DFT results

crystal; space group; system; theory; D(E) averaged from about 0.2 eV below to about 0.2 eV above EF [states/eV per atom]
Cd5Al3; Amm2; -1% biaxial strain in the (001) plane; optB86b-vdW; 0.355